Computed values

DFT-r2SCAN predicts that EuNi2Sb2 (I4/mmm) has a magnetic moment per atom of 0.00 Bohr magnetons per atom.
DFT-r2SCAN gives Sc12Co6Ga (Im-3, No. 204) a magnetic moment per atom of 0.05 Bohr magnetons per atom.
DFT-r2SCAN gives MnPdAu2 (I-4m2) a magnetic moment per atom of 1.13 Bohr magnetons per atom.
DFT-r2SCAN gives Sc5In2Si2 (Cmce, No. 64) a magnetic moment per atom of 0.00 Bohr magnetons per atom.
DFT-r2SCAN gives Sc4PN2 (Cmcm, No. 63) a magnetic moment per atom of 0.11 Bohr magnetons per atom.
r2SCAN+rVV10 predicts that Cs2NaPuBr6 (Fm-3m, No. 225) has a magnetic moment per atom of 0.00 Bohr magnetons per atom.
r2SCAN+U predicts that CaU(PO4)2 (Pnma, No. 62) has a magnetic moment per atom of 0.17 Bohr magnetons per atom.
DFT-r2SCAN predicts that Mn3Ru3ZnP4 (P-6m2, No. 187) has a magnetic moment per atom of 0.00 Bohr magnetons per atom.
r2SCAN+U gives CrTa2O5N (Pmn21, No. 31) a magnetic moment per atom of 0.00 Bohr magnetons per atom.
DFT-r2SCAN gives NpNiSn (Pnma, No. 62) a magnetic moment per atom of 0.00 Bohr magnetons per atom.
DFT-r2SCAN predicts that Sc6Co16Si7 (Fm-3m) has a magnetic moment per atom of 0.00 Bohr magnetons per atom.
r2SCAN+U gives ZnFeSi2O6 (C2/c, No. 15) a magnetic moment per atom of 0.00 Bohr magnetons per atom.